Calculated properties

DFT (PBEsol) predicts that orthorhombic Sn2HgZnCu4Se4Te4 (Amm2) has a density of states within about 0.4 eV of the Fermi level of 0.187 states/eV per atom. rigid-ion Morse (force field) predicts that 9R-BaSiO3 (+1.5% biaxial strain in the (0001) plane) has a volume of 12.6 Å³ per atom. HSE06 hybrid DFT predicts that cubic InCr6P (Pm-3) has a lowest optical phonon at the zone centre (negative if imaginary) of 154.3 cm⁻¹. HSE06 hybrid DFT predicts that tetragonal GaCa2BaO4F (I4/mcm) (-3% biaxial strain in the (001) plane) has a calculated band gap of 6.23 eV. PET-OMat-S (machine-learned potential) predicts that Hf2FeZn (P4/mmm) has an elastic constant C44 of 43.04 GPa, a Poisson's ratio (Hill average) of 0.342, a longitudinal speed of sound in a polycrystal of 3.879 km/s, a transverse speed of sound in a polycrystal of 1.903 km/s and an elastic Debye temperature of 248.1 K. HSE12s+SOC predicts that monoclinic Bi6Se5 (C2/m) has a density of states within about 0.4 eV of the Fermi level of 0.415 states/eV per atom. r2SCAN meta-GGA gives monoclinic Pd3PtP (C2/m) (+1% biaxial strain in the (001) plane) a calculated band gap of 0.00 eV. r2SCAN+rVV10 predicts that orthorhombic Sn3S (Pmm2) has a volume of 26.6 Å³ per atom. r2SCAN meta-GGA predicts that cubic NbHfSrNaO6 (F-43m) (+3% biaxial strain in the (001) plane, other dimensions held) (remark: doubtful) has a hole mass (harmonic mean over directions) of 1.531 m_e. SevenNet-l3i5 (machine-learned potential) predicts that monoclinic InScY6N8 (P2/m) has a volume of 14.2 Å³ per atom. r2SCAN meta-GGA predicts that rhombohedral Zn4Mg3Se7 (R3m) has a hole mass (harmonic mean over directions) of 0.447 m_e, a shear modulus (Hill average) of 23.09 GPa, a Young's modulus (Hill average) of 61.08 GPa, an elastic constant C11 of 95.04 GPa and an elastic constant C12 of 40.96 GPa. MS-PBEl gives tetragonal ScB4N5 (I-4) (remark: doubtful) a mean electron mass of 1.79 electron masses.